First-principles data

Compound	Symmetry	Method	Result	measured
YAgSe2	P3m1	DFT (r2SCAN)	mass per unit volume 5.58 g/cm3; energy above the convex hull of competing phases 19 meV per atom; cohesion energy 4.43 eV per atom	YAgSe2 (orthorhombic, AgErSe2 type, P212121): density = 5.79 g/cm³ (X-ray density)
MoSe2	P63mc	r2SCAN+rVV10	mass per unit volume 6.81 g/cm3; energy above the convex hull of competing phases -236 meV per atom; cohesion energy 4.56 eV per atom	MoSe2 (P63/mmc): cohesive energy = 4.55 eV per atom (heats of formation); MoSe2 (hexagonal, P63/mmc): density = 6.9 g/cm³ (298 K)
Sr7LaPt2	C2	DFT (r2SCAN)	mass per unit volume 4.20 g/cm3; cohesion energy 3.25 eV per atom	-
CdZn3(CN2)4	C2	r2SCAN+rVV10	mass per unit volume 3.97 g/cm3; energy above the convex hull of competing phases 28 meV per atom; cohesion energy 4.82 eV per atom	-
ScGa2RhO6	R-3m	DFT (r2SCAN)	mass per unit volume 5.91 g/cm3; energy above the convex hull of competing phases 51 meV per atom; cohesion energy 5.41 eV per atom	-
Cs4Ba3Bi(CO3)4SeF3	P-6m2	rev-vdW-DF2	mass per unit volume 4.53 g/cm3; energy above the convex hull of competing phases 31 meV per atom	-
PtGeTe	Pca21	r2SCAN+rVV10	mass per unit volume 10.61 g/cm3; energy above the convex hull of competing phases 9 meV per atom; cohesion energy 4.73 eV per atom	-
Ga2Se5	I4/m	vdW-DF-cx	mass per unit volume 5.31 g/cm3; energy above the convex hull of competing phases 17 meV per atom	-
SrPd2Au4	I4/mmm	DFT (r2SCAN)	mass per unit volume 13.47 g/cm3; energy above the convex hull of competing phases 21 meV per atom; cohesion energy 3.84 eV per atom; N(EF) 0.33 per eV per atom	-
Ti2GeO6	P42/mnm	DFT (r2SCAN)	mass per unit volume 4.84 g/cm3; energy above the convex hull of competing phases 33 meV per atom; cohesion energy 6.14 eV per atom	-
Ti2Fe2Ir2ZnSi	P4mm	DFT (r2SCAN)	mass per unit volume 11.19 g/cm3; energy above the convex hull of competing phases 67 meV per atom; cohesion energy 5.47 eV per atom; N(EF) 0.05 per eV per atom	-
TlSn2Sb	P4/mmm	r2SCAN+rVV10	mass per unit volume 8.41 g/cm3; energy above the convex hull of competing phases 185 meV per atom; cohesion energy 2.86 eV per atom; N(EF) 0.51 per eV per atom	-
PdPo7O16	C2	DFT (r2SCAN)	mass per unit volume 9.03 g/cm3; energy above the convex hull of competing phases 25 meV per atom; cohesion energy 3.68 eV per atom	-
Al2Ge2S7	Imm2	r2SCAN+rVV10	mass per unit volume 2.91 g/cm3; energy above the convex hull of competing phases 32 meV per atom; cohesion energy 4.14 eV per atom	-
TiNbVO6	P21	DFT (r2SCAN)	mass per unit volume 4.89 g/cm3; energy above the convex hull of competing phases 9 meV per atom; cohesion energy 6.61 eV per atom	-
Sr2Ir	Fm-3m	DFT (r2SCAN)	mass per unit volume 6.51 g/cm3; energy above the convex hull of competing phases 156 meV per atom; cohesion energy 3.68 eV per atom; N(EF) 1.02 per eV per atom	-
Sb2S3	R-3m	r2SCAN+D4	mass per unit volume 4.60 g/cm3; energy above the convex hull of competing phases 77 meV per atom	Sb2S3 (black, Pnma): density = 4.6 g/cm³ (298 K)
ScZr2N3	I4/mmm	DFT (r2SCAN)	mass per unit volume 6.31 g/cm3; energy above the convex hull of competing phases 5 meV per atom; cohesion energy 7.01 eV per atom; N(EF) 0.24 per eV per atom	-
ZrMo6S8	P1	DFT (r2SCAN)	mass per unit volume 5.39 g/cm3; cohesion energy 5.17 eV per atom	-
Zn3Ni13O16	Im-3m	r2SCAN+U	mass per unit volume 6.81 g/cm3; energy above the convex hull of competing phases 22 meV per atom	-
MnCoGe	Ima2	DFT (r2SCAN)	mass per unit volume 7.97 g/cm3; energy above the convex hull of competing phases -9 meV per atom; cohesion energy 4.19 eV per atom; N(EF) 0.29 per eV per atom	-
La4Sn2O	I4/mmm	DFT (r2SCAN)	mass per unit volume 6.39 g/cm3; energy above the convex hull of competing phases 34 meV per atom; cohesion energy 5.07 eV per atom; N(EF) 0.47 per eV per atom	-
Ba2Hf3O8	C2/m	DFT (r2SCAN)	mass per unit volume 7.31 g/cm3; energy above the convex hull of competing phases 104 meV per atom; cohesion energy 7.11 eV per atom	-
Au3Ga	Cmce	DFT (r2SCAN)	mass per unit volume 15.98 g/cm3; energy above the convex hull of competing phases 54 meV per atom; cohesion energy 3.34 eV per atom; N(EF) 0.31 per eV per atom	-
YNiCu4	P-6m2	DFT (r2SCAN)	mass per unit volume 7.83 g/cm3; energy above the convex hull of competing phases -5 meV per atom; cohesion energy 4.28 eV per atom; N(EF) 0.53 per eV per atom	-
Mo3S3Br	R-3	optB86b-vdW	mass per unit volume 5.67 g/cm3; energy above the convex hull of competing phases 24 meV per atom; N(EF) 0.54 per eV per atom	-
TlBaSn2O6	Fm-3m	r2SCAN+rVV10	mass per unit volume 8.22 g/cm3; energy above the convex hull of competing phases 124 meV per atom; cohesion energy 4.73 eV per atom; N(EF) 0.18 per eV per atom	-
VReB2	Amm2	DFT (r2SCAN)	mass per unit volume 11.43 g/cm3; energy above the convex hull of competing phases 40 meV per atom; cohesion energy 6.77 eV per atom; N(EF) 0.48 per eV per atom	-
CoTa2O6	P42/mnm	r2SCAN+U	mass per unit volume 8.31 g/cm3; energy above the convex hull of competing phases -42 meV per atom	-
Na3LiCd2Ge2Se8	P-4	r2SCAN+rVV10	mass per unit volume 4.18 g/cm3; energy above the convex hull of competing phases 19 meV per atom; cohesion energy 3.17 eV per atom	-
Sc2Fe3Al	R-3m	revTPSS	mass per unit volume 5.47 g/cm3; N(EF) 0.84 per eV per atom	-
Sr8MnGe	R3m	DFT (r2SCAN)	mass per unit volume 2.83 g/cm3; cohesion energy 2.30 eV per atom; N(EF) 0.44 per eV per atom	-